Computed values

alpha-alumina (R3̄c, #167), N_O, net spin moment: 0 μB for charge +3, 1 μB for charge +2 by DD-r2SCAN (remark: it has rearranged away from the named sites) → (3+/2+) CTL above the VBM 1.81 eV, (3+/2+) CTL below the CBM 8.34 eV